Within r2SCAN, an H atom (of a hydroxyl; nearest O at 0.984 and 1.92 Å; its O has Ga at 1.95 Å (which has 4 O), Zn at 2.23 Å (5 O), In at 2.42 Å (5 O)) at an O vacancy holding two H (charge +2; as one H on metal and a hydroxyl; the missing O was bonded to 1 In, 1 Ga and 1 Zn; nearest metals Ga at 2.0 Å, In at 2.2 Å, Zn at 2.2 Å, Ga at 3.2 Å and Ga at 3.8 Å) in amorphous In-Ga-Zn oxide (In:Ga:Zn = 1:4:1) (remark: such values missed their lab check, which had only other elements; a learned potential made the glass) is found to have a ²H QCC (C_Q) of 0.236 MHz and a η_Q of 0.04. Within r2SCAN, an H atom (neighbours Ga at 1.56 Å (which has 3 O), Ga at 2.05 Å (3 O); nearest O at 2.45 and 2.63 Å) at an O vacancy holding one H (charge -1; as H on metal; the missing O was bonded to 3 Ga; nearest metals Ga at 1.5 Å, Ga at 1.7 Å, Ga at 2.1 Å, Zn at 3.6 Å and Ga at 3.6 Å) in Ga-Zn-O in the amorphous phase (Ga:Zn at. ratio 2:1) (remark: such values missed their lab check, which had only other elements; a learned potential made the glass; metals trap two of the electrons) is found to have a ²H QCC (C_Q) of 0.083 MHz and a η_Q of 0.14.